Calculated properties

We ran DFT-LDA on the (100) ordered Cd0.2Zn0.8Se surface (space group #119) (8.0 Å film) and found that its electron affinity is 4.2 eV. When B8 Re3 W1 (space group #8) is calculated with DFT (PBEsol), the density of states within about 0.4 eV of the Fermi level is 0.255 states/eV per atom. We ran r2SCAN meta-GGA on the (001) B1 cadmium oxide surface (14.1 Å film) and found that its electron affinity is 4.8 eV. We ran MS2 on GaAlAs2 (space group Pmc21) (remark: doubtful: it includes the strain energy of another functional's geometry) and found that its formation energy is -0.5 eV/atom. When Au1 Ge8 Pt1 (space group #21) is calculated with SCAN (remark: doubtful), the density of states within about 0.4 eV of the Fermi level is 0.332 states/eV per atom. We ran DFT (PBEsol) on the (110) Nb1 Si4 Ti1 surface (space group #22) (8.3 Å film) and found that its density of states within about 0.2 eV of the Fermi level is 0.488 states/eV per atom. We ran EAM (force field) on the (110) Ag1 Co2 surface (space group #139) (9.4 Å film) and found that its surface energy is 1.5 J/m2. We ran DFT (PBEsol) on the (101) dicobalt boride surface (space group #140) (7.9 Å film) and found that its work function is 4.8 eV. When the (100) As1 In3 P1 Sb1 surface (space group #44) (6.5 Å film) is calculated with MACE-MPA-0+D3(BJ) (machine-learned potential), the surface energy is 0.6 J/m2. Experiment gives PbTiO3 (P4mm) a = 3.903, c = 4.152 Å (tetragonal perovskite). We ran DFT (PBEsol) on tetragonal lead titanate (space group #99) (remark: doubtful) and found that its lattice constant c is 4.261 Å. We ran DFT (PBEsol) on the (10-10) surface of CoCu (space group P63/mmc) (4.3 Å film) and found that its density of states within about 0.2 eV of the Fermi level is 0.893 states/eV per atom, its spin polarisation near the Fermi level is -65.49 % and its largest spin moment on one atom is 1.706 μB. We ran DFT (PBEsol) on the (100) ordered Si0.5Sn0.5 surface (space group #25) (14.7 Å film, hydrogen-capped) and found that its ionization potential is 4.4 eV.